Calculated properties

Task: estimate the PBEsol ΔSCF on r2SCAN+rVV10 geometries result for a surface Ta atom (bonded to 5 N, and to O of the adsorbate; 0.5 Å below the adsorbate-free surface's top heavy atom) beside reacted acetic acid (split into C2H3O (on Ta) and OH (on Ta)) on bare, distorted (100) surface of cubic TaN (at a coverage of 0.65/nm²) (remark: its lab check passed, but had no case like this; the thin slab distorts; the surface is metastable, as it has a lower form; the slab is probably too thin, so it may be 0.4 eV off; other products may be lower).
Answer: core-level Ta 4f7/2 binding-energy shift (relative to the substrate's own line) 0.28 eV